Computed values

compound & symmetry & system & measured & method & remark & energy of formation [eV/atom] \\
\hline
YCo5 & P6/mmm & - & - & PBEsol & - & -0.09 \\
BiSb$_{2}$As$_{5}$Te$_{6}$ & Pm, No. 6 & - & - & LDA & doubtful: it relaxed to a cell whose proportions differ from the given one's by over 8% & -0.03 \\
Tl2HgSe2 & Pbam & - & - & PBEsol & - & -0.23 \\
Ti$_{2}$Pt$_{12}$ZnGa & I4/mmm, No. 139 & - & - & WC & doubtful: it includes the strain energy of another functional's geometry & -0.69 \\
Nb$_{2}$O$_{5}$ & C2/m, No. 12 & - & Nb2O5 (phase not stated): formation enthalpy -1898.7 kJ/mol & MACE-MPA-0 (machine-learned potential) & - & -2.64 \\
As2Se3 & C2/m & sheet, 1 layer & - & r2SCAN+rVV10 & doubtful: it includes the strain energy of another functional's geometry & -0.04 \\
InGa2AsSb2 & Imm2 & - & - & WC & doubtful: it includes the strain energy of another functional's geometry & -0.16 \\
2H-BaNiO3 & P63/mmc & - & - & PBEsol & - & -1.78 \\
Ti$_{9}$Al$_{3}$C$_{2}$N & P-3m1, No. 164 & - & - & PBEsol & - & -0.79 \\
IrSbP & P2$_{1}$/c, No. 14 & - & - & LDA & doubtful: it includes the strain energy of another functional's geometry & -0.57 \\
Sr$_{2}$Ir$_{3}$Rh & R-3m, No. 166 & - & - & r²SCAN & - & -0.33 \\
Fe2Ir3Zn & P4/mmm & - & - & HSE06 & doubtful: it includes the strain energy of another functional's geometry & -0.12 \\
Sr$_{4}$Au$_{2}$O & I4/mmm, No. 139 & - & - & r²SCAN & - & -1.29 \\
Ta$_{5}$TiWCo$_{5}$ & Cm, No. 8 & - & - & PBEsol & not the ground state & -0.13 \\
PdP2S6 & C2 & - & - & rev-vdW-DF2 & doubtful: it includes the strain energy of another functional's geometry & -0.27 \\
AgAuSnS$_{2}$Te & Cc, No. 9 & - & - & PBEsol & - & -0.13 \\